Simulation summary

Al3Sc (scandium trialuminide) (space group #221), Ta in solid solution, element-rich limits at μi = μi(pure element) or where a vacancy formation energy reaches zero, other compounds neglected by PBEsol on r2SCAN geometries (remark: the same calculation in r2SCAN missed its lab check; this route is in doubt) => equilibrium activation energy of diffusion by Al vacancies, from its most stable site (Al-rich) 4.94 eV, equilibrium activation energy of diffusion by Al vacancies, from its most stable site (Sc-rich) 2.28 eV